Task: estimate the DFT-r2SCAN result for H segregant at the Al-terminated Cu(111)/α-Al2O3(0001) coincidence interface (most stable site, one solute atom per 0.72 nm², matched at 13:4 surface cells, rotated by 13.9°, Al2O3 strained by -4.2% and -4.2%) (remark: an idealized interface, with no sites tried inside the Al2O3).
Answer: shortest H-O distance from the solute 0.97 Å, Bader charge of the H solute 0.61 e and Voronoi volume of the H solute 9.5 Å³